Calculated properties

[LAK] LiSr₂RuO₆ in Fm3̄m, no. 225: density of states within about 0.4 eV of the Fermi energy = 0.497 states/eV per atom